Computed values

[BEEF-vdW] (001)-oriented RbSbO2 surface (#15), 7.0 Å film: ionization potential = 4.6 eV
[GGA-PBEsol] VPO5, neutral V vacancy in a sheet, 28-atom cell (remark: doubtful): ionization potential = 7.9 eV